{"formula": "alpha-aluminum oxide", "sg": "R-3c, no. 167", "case": "aluminum vacancy adjacent to a silicon atom occupying an aluminum lattice site, charge +1, spin 3/2, about C3 symmetry, nucleus: Al with 6 O at 1.82 to 2.00 Å, 1.93 Å from the atom with the most spin, mean of 3 alike", "xc": "DD-PBE0 on HSE06 geometries", "remark": "the ground state is unsure; the isotropic part lacks core polarization", "isotropic ²⁷Al hyperfine coupling a [MHz]": -8.45, "axial ²⁷Al hyperfine coupling b (A∥ = a + 2b) [MHz]": 0.48}